{"compound": "ordered CuIn0.5Al0.5Te2", "space_group": "#121", "method": "HSE06 with spin–orbit coupling", "undoped conductivity over relaxation time (600 K) [×10¹⁸ per Ω m s]": 0.00034, "undoped conductivity over relaxation time (900 K) [×10¹⁸ per Ω m s]": 0.016}
{"compound": "W7MoSe16", "space_group": "P-6m2", "method": "HSE06 with spin–orbit coupling", "undoped conductivity over relaxation time (900 K) [×10¹⁸ per Ω m s]": 0.0021}